compound & space group & system & method & remark & substitution energy E_sub [eV] \\
\hline
Sc5MoN6 & C2/m, no. 12 & oxygen-for-nitrogen substitution (site 2 of 2), 1 of 18 replaced & DFT-HSE06 & doubtful: the cells may differ in a second way, such as a distortion that only some of them made, so their differences needn't come from the stated change & -2.90 \\
Bi2Fe4O9 & Pbam & Cd substituting for Bi, 1 in 4 & r2SCAN+rVV10 & not the ground state; doubtful: it includes the strain energy of another functional's geometry & 1.70 \\
Cu2ZnSnSe3Te & Cm, no. 8 & arsenic-for-tellurium substitution, 1 of 4 replaced & DFT-HSE06 & - & 1.11 \\
MgPtIn4 & I4/mcm & Ni substituting for Pt, 1 in 4 & DFT-PBEsol & - & 1.26 \\